Q: What does DFT (PBEsol) give for Ti3CrTe6 [R-3]?
A: The total magnetic moment per atom is 0.28 μ_B/atom.

Q: What does PET-MAD-S 1.6 (machine-learned potential) give for tetragonal CaIr2Ga2 [#127]?
A: The average volume per atom is 16.1 Å3/atom.

Task: estimate the PET-OMat-S+D3(BJ) (machine-learned potential) result for orthorhombic Hg4CdSe4Te [#44].
Answer: G_VRH 13.09 GPa, Young's modulus (Voigt–Reuss–Hill average) 35.85 GPa, Hill-averaged Poisson ratio 0.369, speed of sound (longitudinal, polycrystalline) 2.923 km/s, transverse elastic wave velocity in the polycrystal 1.330 km/s and θD^el 142.9 K

Q: What does hybrid DFT (HSE06) give for MgTiRh4Zn2 [P4/mmm]?
A: The DOS within ~0.2 eV of EF is 0.291 states/eV per atom.

Q: What does SevenNet-l3i5 (machine-learned potential) give for trigonal Zn2NiO3 [#164]?
A: The average volume per atom is 9.9 Å3/atom.

Task: estimate the DFT (PBEsol) result for B2 WMo.
Answer: average volume per atom 15.5 Å3/atom

Experiment gives CrPt3 (Pm-3m) a saturation moment per atom of 0.545 μB (Cu3Au type, 0 K, ordered state).
Q: What does vdW-DF-cx give for L12 CrPt3 [Pm-3m]?
A: The total magnetic moment per atom is 0.66 μ_B/atom.

In experiments on YAgSe2 (orthorhombic, AgErSe2 type, P212121), the density is 5.79 g/cm³ (X-ray density).
Q: What does DFT (r2SCAN) give for monoclinic YAgSe2 [#12]?
A: The theoretical density is 5.616 g cm⁻³, the mean distance to the closest neighbouring atom is 2.699 angstrom, the lattice parameter a is 15.57 angstrom, the b is 4.190 angstrom, the unit-cell edge length c is 7.216 angstrom and the lattice angle β of the conventional cell is 117.0 °.

Task: estimate the r2SCAN+rVV10 result for tetragonal TiCo4Al3 [#123].
Answer: DOS within ~0.2 eV of EF 0.595 states/eV per atom

Task: estimate the PET-OMAD-S (machine-learned potential) result for tetragonal Cu2SnSiP4 [#82] (remark: without LO-TO splitting).
Answer: maximum zone-center phonon frequency (no LO-TO splitting) 450 1/cm

Q: What does PET-OMat-S (machine-learned potential) give for orthorhombic CoPt2Ni5 [#65]?
A: The bulk modulus is 193 GPa.

Task: estimate the hybrid DFT (HSE06) result for orthorhombic HfZr6In [#38] (under uniaxial strain of +0.8% in the [001] direction).
Answer: DOS within ~0.4 eV of EF 0.936 states/eV per atom, energy difference ΔE with respect to the unstrained lattice 0.595 meV/atom and uniaxial stress (+ tensile, − compressive) 0.912 GPa

Task: estimate the DFT-LDA result for tetragonal Mn4AuAl5 [#123].
Answer: total magnetic moment per atom 0.83 μ_B/atom

Task: estimate the WC result for D022 vanadium trialuminide ((110) biaxial strain, ε∥ = +2%, ε⊥ = 0).
Answer: DOS within ~0.2 eV of EF 0.263 states/eV per atom, average Fermi velocity 1.976 10⁵ m/s, energy difference ΔE with respect to the unstrained lattice 11.88 meV/atom and average in-plane stress (tensile positive) 6.042 GPa

Task: estimate the hybrid DFT (HSE06) result for trigonal LiCrS2 [#164] (remark: not the ground state).
Answer: calculated band gap Eg 2.36 eV

Q: What does MACE-MPA-0 (machine-learned potential) give for monoclinic MgCd2Te3 [#9] (under uniaxial strain of +1% in the [010] direction)?
A: The energy difference ΔE with respect to the unstrained lattice is 0.362 meV/atom and the uniaxial stress (+ tensile, − compressive) is 0.322 GPa.

Q: What does DFT (r2SCAN) give for MgBeZn4S6 [Cm]?
A: The average electron effective mass is 0.25 m0.

Task: estimate the SevenNet-0 (machine-learned potential) result for ScPt2Ga7 [I4/mmm] (+2.4% biaxial strain in the (110) plane).
Answer: average volume per atom 18.0 Å3/atom

Task: estimate the DFT (PBEsol) result for orthorhombic TaSn2 [#70].
Answer: ΔEf -0.09 eV atom⁻¹

Task: estimate the DFT-LDA result for Sn2GeS6 [R-3].
Answer: calculated band gap Eg 1.04 eV

In experiments on unstrained Au5Sn (R32), the band gap is 0 eV (a metal, no gap).
Task: estimate the r2SCAN+rVV10 result for zeta′-Au5Sn (+3% biaxial strain parallel to (0001)).
Answer: calculated band gap Eg 0.00 eV

Q: What does HSE06+D3 give for trigonal Sn4GeS4Se6 [#156] (under uniaxial strain of +1.2% in the [0001] direction)?
A: The calculated direct band gap is 1.101 eV, the energy difference ΔE with respect to the unstrained lattice is 0.104 meV/atom and the uniaxial stress (+ tensile, − compressive) is 0.191 GPa.

Task: estimate the DFT (r2SCAN) result for TaVO4 [Pmn21].
Answer: total magnetic moment per atom 0.33 μ_B/atom

Q: What does DFT (r2SCAN) give for monoclinic Co3PtNi2 [#10]?
A: The DOS within ~0.2 eV of EF is 0.734 states/eV per atom, the spin polarization near the Fermi level is -61.02 % and the maximum spin magnetic moment on a single atom is 2.058 μB.

Q: What does DFT (r2SCAN) give for AuRh7 [Fm-3m] (+1.2% uniaxial strain along [110])?
A: The average volume per atom is 14.2 Å3/atom.

Task: estimate the DFT (PBEsol) result for trigonal CoPdAu2In [#156].
Answer: DOS within ~0.4 eV of EF 0.937 states/eV per atom and maximum spin magnetic moment on a single atom 1.873 μB

Task: estimate the DFT (r2SCAN) result for monoclinic Pb6STe5 [#12] (+1% biaxial strain parallel to (010)).
Answer: energy difference ΔE with respect to the unstrained lattice 1.680 meV/atom and average in-plane stress (tensile positive) 0.810 GPa

Q: What does rVV10 give for monoclinic In2PdHg2Cl8 [#12]?
A: The average volume per atom is 26.8 Å3/atom.

Task: estimate the DFT (r2SCAN) result for tetragonal CaSnN2 [#129] (remark: doubtful).
Answer: direction-averaged hole mass mh (harmonic mean) 0.659 m0

Task: estimate the DFT (r2SCAN) result for tetragonal NpCuPO [#129] (under uniaxial strain of +1.6% in the [001] direction).
Answer: total magnetic moment per atom 0.77 μ_B/atom

Q: What does SCAN give for trigonal B5AlP5As [#156] (under uniaxial strain of +3% in the [11-20] direction)?
A: The DOS within ~0.4 eV of EF is 0.038 states/eV per atom.

Q: What does DFT (PBEsol) give for cubic LiSe2 [#205] (remark: doubtful: the cell is unstable against strain in DFT)?
A: The elastic stiffness c11 is -496.6 GPa, the elastic stiffness c12 is 292.2 GPa and the elastic stiffness c44 is -3.67 GPa.